Ba on Zn's site in MgZnO2 in Pmc21 (an ordered alloy) was studied in r2SCAN meta-GGA, where its QTAIM charge of the Ba atom with the defect in the 0 charge state equals 1.45 e.
The Ba_Zn defect in inverse spinel Zn2SnO4 in P4122 (substitutional on Wyckoff letter c (multiplicity 4), oxygen coordination number 4, mean neighbour distance 1.99 Å) was studied in r2SCAN meta-GGA, where its QTAIM charge of the Ba atom with the defect in the 0 charge state equals 1.56 e.